compound & space group & case & theory & remark & relaxation energy in charge state +1, from the equilibrium geometry of charge state 0 [eV] & mean number of phonons emitted (Huang–Rhys factor) on relaxing in charge state +1 from the charge 0 geometry & effective phonon energy ħΩ in charge state +1, along the +1/0 configuration coordinate [meV] & relaxation energy in charge state 0, from the equilibrium geometry of charge state +1 [eV] & mean number of phonons emitted (Huang–Rhys factor) on relaxing in charge state 0 from the charge +1 geometry & effective phonon energy ħΩ in charge state 0, along the +1/0 configuration coordinate [meV] \\
\hline
monoclinic HfO2 & P21/c & Re at the Hf position (ReHf), spin-polarized, total moment 2 μB at charge state +1 and 3 μB at charge state 0 & hybrid DFT (HSE06) & a lower electronic state was found; such values missed their lab check & 1.46 & 39 & 33 & 1.66 & 60 & 24 \\